{"compound": "monoclinic HfGeSi₂O₈", "space_group": "P2₁, No. 4", "method": "PBEsol", "mean distance from Hf to its 4 nearest neighbours [Å]": 1.935, "mean distance from Ge to its 4 nearest neighbours [Å]": 1.746}